Calculated properties

Compound  Space group  System  Functional  Remark  Result
ScNbGe<sub>2</sub>  No. 31  (100)-plane biaxial strain: +1.5%  DFT-PBEsol  -  electronic DOS in a window of about ±0.2 eV centered on the Fermi energy 0.291 states/eV per atom
TiTaNbC<sub>3</sub>  No. 107  (001)-plane biaxial strain: +0.8%  DFT-r2SCAN  -  electronic DOS in a window of about ±0.2 eV centered on the Fermi energy 0.321 states/eV per atom; strain energy per atom 3.069 meV per atom; mean in-plane stress (negative in compression) 5.550 GPa
TiNi (titanium nickelide)  No. 129  under an applied pressure of 7.5 GPa  DFT-r2SCAN  -  electronic DOS in a window of about ±0.2 eV centered on the Fermi energy 1.045 states/eV per atom; average v<sub>F</sub> 2.451 10⁵ m/s
Ge<sub>2</sub>PbC<sub>3</sub>  No. 156  -  DFT-PBEsol  -  electronic DOS in a window of about ±0.2 eV centered on the Fermi energy 0.177 states/eV per atom
PdFe<sub>5</sub>  No. 187  in the PdNi<sub>5</sub> lattice  DFT-PBE  -  electronic DOS in a window of about ±0.2 eV centered on the Fermi energy 1.233 states/eV per atom; spin polarization near E<sub>F</sub> -69.23 %; maximum spin magnetic moment on a single atom 2.626 μ_B
PtPd3SiGe3  Pm  +2% biaxial strain in the (001) plane  DFT (LDA)  -  electronic DOS in a window of about ±0.2 eV centered on the Fermi energy 0.267 states/eV per atom
Al<sub>2</sub>TeSe  No. 123  in the In<sub>2</sub>TeSe lattice  DFT (LDA)  doubtful  electronic DOS in a window of about ±0.2 eV centered on the Fermi energy 0.567 states/eV per atom; average v<sub>F</sub> 6.302 10⁵ m/s
CoVSi<sub>2</sub>  No. 47  -  optB88-vdW  -  electronic DOS in a window of about ±0.2 eV centered on the Fermi energy 0.920 states/eV per atom; average v<sub>F</sub> 2.222 10⁵ m/s
HfTiCr<sub>2</sub>N<sub>4</sub>  No. 10  -  DFT-PBE  -  electronic DOS in a window of about ±0.2 eV centered on the Fermi energy 0.241 states/eV per atom; spin polarization near E<sub>F</sub> -74.71 %; maximum spin magnetic moment on a single atom 2.166 μ_B
PtNi<sub>3</sub>Si<sub>4</sub>  No. 38  -  DFT-PBEsol  -  electronic DOS in a window of about ±0.2 eV centered on the Fermi energy 0.268 states/eV per atom
FePtNi<sub>6</sub>  No. 225  -  DFT-PBEsol  -  electronic DOS in a window of about ±0.2 eV centered on the Fermi energy 1.198 states/eV per atom; spin polarization near E<sub>F</sub> -69.88 %; maximum spin magnetic moment on a single atom 3.010 μ_B
RbCuAlN2  P-4m2  +0.5% biaxial strain in the (001) plane  DFT (LDA)  -  electronic DOS in a window of about ±0.2 eV centered on the Fermi energy 0.680 states/eV per atom; maximum spin magnetic moment on a single atom 0.000 μ_B